Formula; Space group; System; Functional; Remark; Result
amorphous HfO2 sandwiched between Ti3AlC(001) electrodes; -; "Ti atom (bonded to 1 H at 1.96 Å, 1 O at 2.04 Å, 1 C at 2.12 Å and 3 Al at 2.73 to 3.21 Å; bonded to the added H; in the electrode's outer plane) at interstitial H (0.9 Å outside the electrode's outer plane) in a stack"; LAK ΔSCF on r²SCAN geometries; "atoms' shifts narrowly missed their lab check; one small model of the interface; the stack's own moments are left out"; "Fermi-level-referenced Ti 2p3/2 binding energy (calibrated with one measured line) 454.62 eV; Ti 2p core-level shift relative to the mean binding energy inside the defect-free electrode 0.45 eV"
decomposition step of surface-bound cyclic CH2CH2CH2CH2CHCH to cyclic CH2CH2CH2CHCHCH plus adsorbed H on Pt(111); -; -; RPBE//rev-vdW-DF2; -; "activation energy (E_a) relative to the adsorbed reactant state 0.92 eV; E_TS relative to the gas-phase reactant 0.68 eV"
tantalum trialuminide (TaAl3); I4/mmm, tetragonal; (101) facet, D022 structure, 17.5 Å slab, relaxed in the 1×1 cell, cut between atomic planes 0.87 Å apart, with Al outermost on both sides; r²SCAN; r2SCAN probably overstates the clean faces' magnetism; "vacuum work function (the lower of its 2 distinct values) 3.8 eV; vacuum work function (the higher of its 2 distinct values) 4.5 eV"
wurtzite gallium nitride; -; substitutional Ta on the Ga site, charge +1, spin 1/2, about Cs symmetry, nucleus: Ga with 4 N at 1.93 to 1.97 Å, 3.28 Å from the atom with the most spin, mean of 2 alike; PBEsol on HSE06 geometries; the isotropic part lacks core polarization; "Fermi contact term for ⁶⁹Ga 40.1 MHz; ⁶⁹Ga anisotropic hyperfine parameter b (A∥ = a + 2b) 1.70 MHz"
the reactant complex of the gas-phase protolysis Al(CH3)3 + CH3CH2OH → Al(CH3CH2O)(CH3)2 + CH4; -; singlet; ωB97X-D3(BJ); -; "d(H–C) for the bond formed by the reaction 2.90 Å; H–C Mayer BO (bond made in the reaction) 0.00"
α-cristobalite SiO2(101) with a single-silanol surface concentration of 4.9 × 10¹⁴ cm⁻²; -; "reaction O-Ta(NMe2)4* + N2H4 → O-Ta(NMe2)3(NHNH2)* + HNMe2 (co-reactant's ligand exchange; following O-H* + Ta(NMe2)5 → O-Ta(NMe2)4* + HNMe2; the grafted Ta is bonded to one O of the surface), 1.63 nm² surface cell"; RPBE//r²SCAN+rVV10; "r2SCAN+rVV10 missed its lab check on barriers; a barrierless path may exist; a higher saddle may lie on the way; the saddle covers only a later part of the step"; "forward barrier relative to the initial state of the path 0.01 eV; relative energy of the TS (separated reactants = 0) -0.21 eV; overall barrier height including desorption, max(E_j − E_i) over all states i and later states j 0.09 eV"
*N2O → *N2 + *O on CH2CHCH2*-precovered Ru(0001), 2.9 CH2CHCH2* nm⁻²; -; 1.02 nm² surface supercell; RPBE//rev-vdW-DF2; -; "activation energy (E_a) relative to the adsorbed reactant state 0.16 eV; reverse activation energy relative to the separately adsorbed products 3.07 eV; E_TS relative to the gas-phase reactant -0.09 eV"
bare amorphous Al2O3 substrate; -; Ru atom (bonded to 10 C, and to Al of the surface) of intact adsorbed RuCp2, adsorbed at a surface density of 0.90 × 10¹⁴ per cm²; PBEsol ΔSCF on r²SCAN+rVV10 geometries; "not checked against measurements; one small patch, and a learned potential made the glass; a bond of the surface opens; less sure for a transition metal in a compound"; core-level Ru 3d5/2 binding-energy shift (relative to Ru bonded to 10 C in gaseous RuCp2) 2.10 eV